Simulation summary

compound  space group  system  theory  remark  result
InAl2As3  Imm2, orthorhombic  +1% uniaxial strain along [001]  DFT (PBEsol)  -  hole mass (harmonic mean over directions) 0.167 m_e; energy relative to the unstrained cell 0.478 meV/atom; uniaxial stress, positive in tension 0.639 GPa
Mg7S5SeTe  R3m, rhombohedral  -  DFT (r2SCAN)  -  formation energy -1.50 eV per atom
1T-HfSe2  P-3m1, trigonal  +1.5% uniaxial strain along [0001]  DFT-LDA  -  volume 23.5 Å³ per atom
Sc4SeSTe4  Pm  -  HSE06+D3  -  density 4.708 g/cm³; mean distance to the nearest neighbour 2.700 Å; lattice constant a 6.955 Å; lattice constant b 4.026 Å; lattice constant c 10.26 Å; β of the conventional cell 100.5 °
PrNiSi  P4/nmm, tetragonal  -  PET-OMat-S (machine-learned potential)  without LO-TO splitting  highest zone-center phonon frequency 313 cm⁻¹
Ge3Cl4Br2  P-3m1, trigonal  -  rev-vdW-DF2  -  volume 26.9 Å³ per atom
Pb3Cd2S5  R3m, rhombohedral  -  rev-vdW-DF2  -  formation energy -0.63 eV per atom
Sn2Hg2SeTe3  C2/m  -  DFT (PBEsol)  -  density 8.243 g/cm³; mean distance to the nearest neighbour 2.977 Å; lattice constant a 14.08 Å; lattice constant b 4.288 Å; lattice constant c 7.432 Å; β of the conventional cell 98.81 °
PtNi3Si2  P-6m2, hexagonal  -  SCAN  -  density of states within about 0.2 eV of the Fermi level 0.522 states/eV per atom
Pb3HgTe4  P-43m, cubic  -  SevenNet-l3i5 (machine-learned potential)  -  volume 45.8 Å³ per atom
Zr2NiSbP  P63/mmc, hexagonal  -  DFT (PBEsol)  -  volume 18.0 Å³ per atom
Co6InO8  Fm-3m, cubic  -  PBEsol+SOC  -  net magnetic moment 0.47 μB per atom
pyrite-type PbO2  Pa-3, cubic  -1% biaxial strain in the (001) plane  DFT (PBEsol)  -  energy relative to the unstrained cell 1.836 meV/atom; mean in-plane stress, positive in tension -2.114 GPa
Ta3NbRu4  I4/mmm, tetragonal  -0.8% uniaxial strain along [110]  revTPSS  -  density of states within about 0.2 eV of the Fermi level 0.809 states/eV per atom
K2CdSiTe4  I-42m, tetragonal  +3% biaxial strain in the (110) plane, other dimensions held  hybrid DFT (HSE06)  -  theoretical smallest direct gap 2.021 eV; energy relative to the unstrained cell 8.520 meV/atom; mean in-plane stress, positive in tension 1.257 GPa
CsTl2NbTe4  I-42m, tetragonal  -  DFT (r2SCAN)  -  volume 40.7 Å³ per atom
MnFe4  C2/m, monoclinic  +1.2% biaxial strain in the (001) plane  MACE-MPA-0 (machine-learned potential)  -  volume 11.7 Å³ per atom
NiAu8  I4/mmm  -  PET-OMat-S (machine-learned potential)  -  shear modulus (Hill average) 13.70 GPa; Young's modulus (Hill average) 39.80 GPa; elastic constant C11 151.9 GPa; elastic constant C12 125.7 GPa; elastic constant C13 137.9 GPa; elastic constant C33 147.6 GPa
CdHfF6  R-3  -  SevenNet-l3i5 (machine-learned potential)  -  volume 18.5 Å³ per atom
Al3AsS3  Cm, monoclinic  -  hybrid DFT (HSE06)  -  theoretical band gap 2.38 eV
Hf5ZrZn2O2  Amm2, orthorhombic  at 16 GPa  optB86b-vdW  -  density of states within about 0.2 eV of the Fermi level 0.636 states/eV per atom
SrPbMo2O8  I-4  -  DFT (r2SCAN)  -  volume 14.8 Å³ per atom
Ge2N2O  Imm2, orthorhombic  +2% biaxial strain in the (100) plane  DFT-LDA  -  hole mass (harmonic mean over directions) 1.388 m_e; energy relative to the unstrained cell 6.356 meV/atom; mean in-plane stress, positive in tension 3.828 GPa
Ca4ZnCd  P4/nmm  -  PET-MAD-S 1.6 (machine-learned potential)  -  bulk modulus 25 GPa